According to HSE06, Al substituting for Ge in Sc2GeTe4 [C2/m] (1 in 5) has a calculated widest DOS gap near the Fermi level EF of 0.944 eV and a calculated ε(lowest unoccupied) − ε(highest occupied) of 0.000 eV.
In the lab, ZnTiO3 (R-3) shows a band gap of 3.1 eV. At the DSH level, LiNbO3-type ZnTiO3 [R3c] shows a calculated widest DOS gap near the Fermi level EF of 5.639 eV and a calculated ε(lowest unoccupied) − ε(highest occupied) of 5.639 eV.
At the r2SCAN level, a neutral strontium monovacancy (V_Sr) in SrTlSCl [R3m, rhombohedral] (28-atom host supercell) shows a calculated widest DOS gap near the Fermi level EF of 1.893 eV and a calculated ε(lowest unoccupied) − ε(highest occupied) of 0.935 eV.
According to HSE06, a neutral Al vacancy (site 2 of 2) in ZnAl2Se3Te [P1] (35-atom cell) has a calculated widest DOS gap near the Fermi level EF of 1.025 eV, a calculated ε(lowest unoccupied) − ε(highest occupied) of 0.819 eV, a total magnetization of the cell of 1 Bohr magnetons and a largest local spin magnetic moment μ_spin of 0.336 Bohr magnetons.
At the PBEsol level, zinc-site copper (Cu_Zn) (site 2 of 2) in BeZnTe2 [Cm, monoclinic] (on 1 of 8 sublattice sites) (remark: doubtful: it relaxed to a cell whose proportions differ from the given one's by over 8%) shows a calculated widest DOS gap near the Fermi level EF of 1.721 eV and a calculated ε(lowest unoccupied) − ε(highest occupied) of 0.000 eV.
According to LDA, a neutral Ra vacancy in Ra2MgF6 [I4/mmm] (45-atom cell) has a calculated widest DOS gap near the Fermi level EF of 6.396 eV and a calculated ε(lowest unoccupied) − ε(highest occupied) of 0.000 eV.
In experiments on BaTiO3 (perovskite), the band gap is 3.2 eV (approximate, undoped). According to HSE06, rhombohedral BaTiO3 [R3m, rhombohedral] has a calculated widest DOS gap near the Fermi level EF of 4.112 eV and a calculated ε(lowest unoccupied) − ε(highest occupied) of 4.112 eV.
At the DD-RSH-CAM level, KLiCd3O4 [Cm] shows a calculated widest DOS gap near the Fermi level EF of 3.103 eV and a calculated ε(lowest unoccupied) − ε(highest occupied) of 3.103 eV.